Calculated properties

Task: estimate the PET-OMat-S (machine-learned potential) result for Cs2CoCl4F2 [I4/mmm].
Answer: volume per atom 28.5 A^3/atom